LDA gives an ultrathin sheet of CoCl$_2$ (P$\bar{3}$m1) (3-layer) a magnetic moment per atom of 1.00 μB per atom. LDA gives an ultrathin sheet of Mn$_2$PAsS$_6$ (Cm) (thickness 1 layer) a magnetic moment per atom of 0.40 μB per atom. r²SCAN predicts that CdMnCl$_4$ (C2/m) has a magnetic moment per atom of 0.83 μB per atom. LDA gives the (100) surface of CaMn2Ge2 (I4/mmm) (3.9 Å film) a magnetic moment per atom of 1.29 μB per atom.